| formula | system | method | remark | Fermi level above the monoclinic ZrO$_2$ VBM at which charge states +2 and 0 have equal formation energy [eV] |
|---|---|---|---|---|
| V_O near the m-ZrO$_2$(001)/a-SiO$_2$ interface | at a depth of 0.6 Å in amorphous SiO$_2$ from interface 2, with 1 Si and 1 Zr nearest neighbors | r²SCAN | one site in one model; not converged with the cell's size; the same calculation in HSE06 missed its lab check | 3.00 |